Simulation summary

formula  space group  system  method  result
C6HfTa11  P-3m1  -  r2SCAN  volume 14.0 Å3/atom
Na2W2O7 (disodium ditungstate)  Cmce  -  DD-r2SCANH with spin-orbit coupling  E_g^dir − E_g (DD-r2SCANH) 0.01 eV
KAl3SnP4  R3m  temperature: 300  Boltzmann equation in PET-MAD, on a structure that the potential relaxed and DFT didn't  mean lattice thermal conductivity κ_L at room temperature (BTE, machine learning potential) 10.42 W/(m K); κ_L along the highest-κ_L direction (BTE, MLIP, 300 K) 14.50 W/(m K); min. principal κ_L (300 K, BTE, MLIP) 2.25 W/(m K); max-to-min anisotropy ratio of the phonon thermal conductivity at room temperature from BTE calculations with a machine-learned force field 6.46; average lattice thermal conductivity without isotope scattering at room temperature from the Boltzmann transport equation with a machine-learned interatomic potential 10.67 W/(m K); mean frequency-normalised phonon linewidth at room temperature from MLIP-based Boltzmann transport 0.62 %
AlO6Pt3  R3m  -  r2SCAN  magnetic moment per atom 0.00 Bohr magnetons per atom